Simulation summary

formula & system & theory & highest spin population of a single CH2 unit from Hirshfeld analysis & spin population (Hirshfeld) of the NH2 moiety \\
\hline
gaseous nPrNH2⁺ & doublet, cation of: propylamine & ωB97X-D3(BJ) & 0.14 & 0.69 \\